Calculated properties

- tetragonal Y₄SiSe₃ (I4/mmm, tetragonal), neutral missing Se atom (V_Se) (site 2 of 2), 32-atom host supercell: DFT (PBEsol) density of states within about 0.4 eV of the Fermi level 0.365 states/eV per atom
- monoclinic Sb₄Se₃ (C2/m, monoclinic), P atom occupying a Se lattice site (P_Se) (site 3 of 3), 1 out of 18: LAK density of states within about 0.4 eV of the Fermi level 0.116 states/eV per atom
- La2Pt3AgSi4 (P-4m2), neutral Si vacancy (site 2 of 3), 40-atom cell: DFT (PBEsol) density of states within about 0.4 eV of the Fermi level 0.484 states/eV per atom
- CoFe (P-6m2): r2SCAN+rVV10 density of states within about 0.4 eV of the Fermi level 0.977 states/eV per atom, spin polarisation near the Fermi level -73.85 %, largest spin moment on one atom 2.742 μB [measured: CoFe (Pm-3m): ordered moment = 2.9 μB (for Fe)]
- tetragonal Ir₂ZnGa (P4/mmm, tetragonal): rev-vdW-DF2 density of states within about 0.4 eV of the Fermi level 0.298 states/eV per atom
- MnZnGa2 (P4/mmm), Al substituting for Zn, 1 in 8: r2SCAN+rVV10 density of states within about 0.4 eV of the Fermi level 0.241 states/eV per atom, net spin moment of the cell 0.001 μB, largest spin moment on one atom 3.655 μB
- La2CuIn7 (P4mm), Pd substituting for Cu, 1 in 4: DFT (r2SCAN) density of states within about 0.4 eV of the Fermi level 0.374 states/eV per atom
- tetragonal TiPt₈ (I4/mmm, tetragonal), Ge atom occupying a Pt lattice site (Ge_Pt) (next to 11 Pt and 1 Ti), 6.25% Ge-doped: r2SCAN+SOC density of states within about 0.4 eV of the Fermi level 0.677 states/eV per atom
- orthorhombic MnCo₃PtNi₃ (Pmm2, orthorhombic): DFT (r2SCAN) density of states within about 0.4 eV of the Fermi level 0.809 states/eV per atom, spin polarisation near the Fermi level -60.79 %, largest spin moment on one atom 3.572 μB
- trigonal Hf₃ZrTaS₁₀ (P3m1, trigonal), neutral missing S atom (V_S) (site 5 of 10), 45-atom host supercell: HSE06+D3(BJ) density of states within about 0.4 eV of the Fermi level 0.279 states/eV per atom
- trigonal Nb₂MoCN₂ (P3m1, trigonal): optB88-vdW density of states within about 0.4 eV of the Fermi level 0.230 states/eV per atom
- cubic Co₇Al (Fm3̄m, cubic): HISS (remark: doubtful: the cells may be in different spin or electronic states, so their differences needn't come from the stated change) density of states within about 0.4 eV of the Fermi level 0.264 states/eV per atom, spin polarisation near the Fermi level -17.83 %, largest spin moment on one atom 1.743 μB